Computed values

Calculations on rhombohedral Ca4MgTe5 [R-3m, No. 166] with r²SCAN+rVV10 yield an energy separation between the two highest valence bands of 0.00 eV. Calculations on monoclinic BaAsS2 [P21/c, No. 14] with r²SCAN+rVV10 yield an energy separation between the two highest valence bands of 0.00 eV. Calculations on rhombohedral ordered SnAs0.5P0.5 [R3m, No. 160] with r²SCAN+rVV10 yield an energy separation between the two highest valence bands of 0.30 eV. Calculations on triclinic C13H10Br2FNO [P-1, No. 2] with r²SCAN+rVV10 yield an energy separation between the two highest valence bands of 0.02 eV.